## monoclinic Mo3TaSe6Te2 [P2/m]
r²SCAN+rVV10 results
density of states within about 0.4 eV of the Fermi energy: 0.503 states/eV per atom

## orthorhombic cadmium mercury selenide CdHg4Se5 [Imm2]
r²SCAN results
volumetric mass density: 7.392 g/cm3
⟨dNN⟩: 2.668 Å
lattice constant a: 4.373 Å
cell parameter along the b axis: 21.83 Å
lattice parameter c: 6.163 Å
mean bond length between the Se site and its 4 nearest neighbours: 2.673 Å

## rhombohedral CdAl4As4Te [R3m]
SCAN results
conduction-band effective mass: 0.34 m_e

## BaLa2HfO6 [R3]
r²SCAN results
remark: without LO-TO splitting
top zone-centre optical mode: 612 cm⁻¹

## cubic manganese cobalt bismuth antimonide Mn4Co4BiSb3 [P-43m]
r²SCAN results
remark: doubtful
heat of formation: -0.1 eV/atom

## Ta2NbRu6Pt3 [C2/m], at 4 GPa
r²SCAN results
softest optical mode frequency at q = 0 (negative if unstable): 97.05 cm⁻¹

## B2 CoFe [Pm-3m], (111)-plane biaxial strain: -2%
GGA-PBEsol results
density of states within about 0.2 eV of the Fermi energy: 0.805 states/eV per atom
mean Fermi speed: 3.615 10⁵ m/s
spin polarization near the Fermi level: -61.32 %
maximum spin magnetic moment on a single atom: 2.743 μB
ΔE vs. the undeformed cell: 14.05 meV atom⁻¹
avg. in-plane stress (+ = tension): -10.33 GPa
measured: unstrained CoFe (Pm-3m): ordered moment = 2.9 μB (for Fe, ordered alloy, neutron diffraction and magnetometer)

## hexagonal In-Cu compound InCu [P63/mmc]
GGA-PBEsol results
softest optical mode frequency at q = 0 (negative if unstable): 105.1 cm⁻¹

## hexagonal Hf-Ag compound HfAg5 [P-62m]
PET-OMAD-S (machine-learned potential) results
softest optical mode frequency at q = 0 (negative if unstable): 67.72 cm⁻¹

## rhombohedral barium bismuth oxide BaBi2O4 [R-3m]
SevenNet-0+D3(BJ) (machine-learned potential) results
heat of formation: -1.7 eV/atom

## tetragonal Ti-Pt-Ru compound TiPtRu2 [P4/mmm]
SOGGA results
heat of formation: -0.5 eV/atom

## trigonal Ge3SeTe2 [P3m1], (0001) biaxial strain, ε∥ = +2.4%, ε⊥ = 0
HSE results
calculated bandgap: 1.0 eV